ordered Ga$_{0.5}$Al$_{1.5}$O$_3$ [Pm] by GGA-PBEsol -> average distance between Al and its 5 nearest neighbours 1.936 Å
ordered Ga$_{0.5}$Al$_{0.5}$InO$_3$ [Pm] by GGA-PBEsol -> average distance between Al and its 5 nearest neighbours 2.000 Å, average distance between In and its 5 nearest neighbours 2.152 Å